DFT results

[transition-state theory on rev-vdW-DF2//r2SCAN+rVV10] amorphous Si3N4 with 4.3 NH2 and 4.3 NH per 100 Å² of surface, reaction Mo(CO)6 → MoC6O6(NH2)* (in which the surface's Si-N bond parts, with what it took from the surface in brackets) at a full inhibitor layer of butanoic acid (bound by nPrCOOH + NH2* → C4H7O2* + NH3; 4.3 per nm²), less one molecule per cell,, in-plane cell area 1.16 nm², pressure of the gas 10 Pa (remark: not checked against measurements; its edge-sharing tetrahedra may be unusually reactive; one patch of a glass that a learned potential made; the slab has a lower form; with estimated vibrations): log10(r_net / s⁻¹) per site at 150 °C, competing reactions neglected = -16.8, log10(r_net / s⁻¹) per site at 250 °C, competing reactions neglected = -13.7, log10(r_net / s⁻¹) per site at 350 °C, competing reactions neglected = -12.6
[transition-state theory on optB88-vdW//r2SCAN+rVV10] amorphous SiO2 with 4.1 OH per 100 Å² of surface, reaction O-H* + Hf(MeCp)2Me(OMe) → O-Hf(MeCp)2Me* + MeOH (Hf(MeCp)2Me(OMe) = methoxo(methyl)bis(methylcyclopentadienyl)hafnium) at a full inhibitor layer of acetic acid (bound by AcOH + OH* → C2H3O2* + H2O; 3.4 per nm²), less one molecule per cell,, in-plane cell area 1.45 nm², pressure of the gas 10 Pa (remark: not checked against measurements; one patch of a glass that a learned potential made; the slab has a lower form; with estimated vibrations): log10(r_net / s⁻¹) per site at 150 °C, competing reactions neglected = 0.4, log10(r_net / s⁻¹) per site at 250 °C, competing reactions neglected = -0.2, log10(r_net / s⁻¹) per site at 350 °C, competing reactions neglected = -0.8
[transition-state theory on r2SCAN+rVV10] clean TiN(100), reaction [CH3O]* + Mo(NtBu)2(NMe2)2 → NMe2* + [CH3O]Mo(NtBu)2(NMe2) (Mo(NtBu)2(NMe2)2 = bis(tert-butylimido)bis(dimethylamido)molybdenum) at a full inhibitor layer of trimethoxy(propyl)silane (bound by Si(nPr)(OMe)3 → SiC5H13O2* + CH3O*; 1.7 per nm²), in-plane cell area 1.78 nm², pressure of the gas 10 Pa (remark: not checked against measurements; a higher saddle may lie on the way; an unconfirmed saddle; its electronic state is in doubt; with estimated vibrations): log10(r_net / s⁻¹) per site at 150 °C, competing reactions neglected = -20.5, log10(r_net / s⁻¹) per site at 250 °C, competing reactions neglected = -18.0, log10(r_net / s⁻¹) per site at 350 °C, competing reactions neglected = -16.2
[transition-state theory on r2SCAN+rVV10] bare Mo(110), reaction Hf(NMe2)4 → Hf(NMe2)3* + NMe2* (Hf(NMe2)4 = tetrakis(dimethylamido)hafnium) at a full inhibitor layer of butanethiol (bound by BuSH → C4H9S* + ½ H2; 5.9 per nm²), 1.54 nm² cell, gas at 10 Pa (remark: not checked against measurements; a surface atom is drawn up, over an unknown barrier; from a constrained structure, not a true saddle; the final products' energy is unknown; with estimated vibrations): log10(r_net / s⁻¹) per site at 150 °C, competing reactions neglected = -87.8, log10(r_net / s⁻¹) per site at 250 °C, competing reactions neglected = -72.2, log10(r_net / s⁻¹) per site at 350 °C, competing reactions neglected = -61.6
[transition-state theory on r2SCAN+rVV10] amorphous Al2O3 with 7.2 OH per nm², reaction [C6H6N]* + HfCl4 → Cl* + [C6H6N]HfCl3 at a full inhibitor layer of aniline (bound by aniline + OH* → C6H6N* + H2O; 4.5 per nm²), 1.11 nm² cell, gas at 10 Pa (remark: not checked against measurements; from a constrained structure, not a true saddle; one patch of a glass that a learned potential made; the constraint may raise the top; the slab has a lower form; the true top may be higher; with estimated vibrations): log10(r_net / s⁻¹) per site at 150 °C, competing reactions neglected = -22.5, log10(r_net / s⁻¹) per site at 250 °C, competing reactions neglected = -18.2, log10(r_net / s⁻¹) per site at 350 °C, competing reactions neglected = -15.3
[transition-state theory on r2SCAN+rVV10] bare Ru(0001), reaction Hf(OiPr)4 → Hf(OiPr)3* + OiPr* (Hf(OiPr)4 = tetraisopropoxohafnium) at a full inhibitor layer of butanethiol (bound by BuSH → C4H9S* + ½ H2; 5.7 per nm²), 1.57 nm² cell, gas at 10 Pa (remark: not checked against measurements; a surface atom is drawn up, over an unknown barrier; from a constrained structure, not a true saddle; its electronic state is in doubt; the final products' energy is unknown; with estimated vibrations): log10(r_net / s⁻¹) per site at 150 °C, competing reactions neglected = -91.3, log10(r_net / s⁻¹) per site at 250 °C, competing reactions neglected = -74.9, log10(r_net / s⁻¹) per site at 350 °C, competing reactions neglected = -63.7
[transition-state theory on optB88-vdW//r2SCAN+rVV10] clean W(110) surface, reaction [CH3S]* + Hf(NMe2)4 → NMe2* + [CH3S]Hf(NMe2)3 (Hf(NMe2)4 = tetrakis(dimethylamido)hafnium) at a full inhibitor layer of methanethiol (bound by MeSH → CH3S* + ½ H2; 8.1 per nm²), less one molecule per cell,, in-plane cell area 1.48 nm², pressure of the gas 10 Pa (remark: not checked against measurements; an inhibitor lifts off the surface, over an unknown barrier; from a constrained structure, not a true saddle; the final products' energy is unknown; the reference layer relaxed to a lower form; with estimated vibrations): log10(r_net / s⁻¹) per site at 150 °C, competing reactions neglected = -35.3, log10(r_net / s⁻¹) per site at 250 °C, competing reactions neglected = -29.9, log10(r_net / s⁻¹) per site at 350 °C, competing reactions neglected = -26.2
[transition-state theory on optB88-vdW//r2SCAN+rVV10] amorphous HfO2 with 6.7 OH per 100 Å² of surface, reaction [C4H9O3P]H* + HfCl4 → [C4H9O3P]HfCl3* + HCl at a full inhibitor layer of butylphosphonic acid (bound by BuPO3H2 + OH* → PC4H10O3* + H2O; 3.3 per nm²), less one molecule per cell,, in-plane cell area 1.19 nm², pressure of the gas 10 Pa (remark: not checked against measurements; one patch of a glass that a learned potential made; the reference layer relaxed to a lower form; with estimated vibrations): log10(r_net / s⁻¹) per site at 150 °C, competing reactions neglected = 2.1, log10(r_net / s⁻¹) per site at 250 °C, competing reactions neglected = 3.9, log10(r_net / s⁻¹) per site at 350 °C, competing reactions neglected = 4.1